{"compound": "Hf2CrB6", "space_group": "P6/mmm", "system": "(10-10) surface, 18.4 Å film", "method": "hybrid DFT (HSE06)", "D(E) averaged from about 0.2 eV below to about 0.2 eV above EF [states/eV per atom]": 0.180, "spin polarization near the Fermi level [%]": -7.49, "maximum site-projected spin moment [μB]": 2.705}
{"compound": "VZrCN", "space_group": "R-3m", "method": "vdW-DF3-opt1", "D(E) averaged from about 0.2 eV below to about 0.2 eV above EF [states/eV per atom]": 0.496}
{"compound": "orthorhombic FeCo5Al6", "space_group": "Cmmm", "system": "(010) surface, 18.0 Å slab", "method": "r2SCAN-L", "D(E) averaged from about 0.2 eV below to about 0.2 eV above EF [states/eV per atom]": 0.450}
{"compound": "triclinic V3W3Mo", "space_group": "P-1", "system": "(001) surface, 12.1 Å slab", "method": "DFT (LDA)", "D(E) averaged from about 0.2 eV below to about 0.2 eV above EF [states/eV per atom]": 0.833}
{"compound": "NiCuAl2", "space_group": "P4/mmm", "system": "(110) surface, 6.1 Å film", "method": "hybrid DFT (HSE06)", "D(E) averaged from about 0.2 eV below to about 0.2 eV above EF [states/eV per atom]": 0.272}
{"compound": "Zr4GeSi", "space_group": "P4/mcc", "system": "(101) surface, 8.3 Å film", "method": "DFT (LDA)", "D(E) averaged from about 0.2 eV below to about 0.2 eV above EF [states/eV per atom]": 0.892}
{"compound": "Sc2ZrAl5", "space_group": "I4/mmm", "system": "(100) surface, 10.2 Å film", "method": "hybrid DFT (HSE06)", "D(E) averaged from about 0.2 eV below to about 0.2 eV above EF [states/eV per atom]": 0.301}
{"compound": "monoclinic strontium mononitride", "space_group": "C2/m", "system": "(001) surface, 6.6 Å slab", "method": "DFT (r2SCAN)", "D(E) averaged from about 0.2 eV below to about 0.2 eV above EF [states/eV per atom]": 0.730}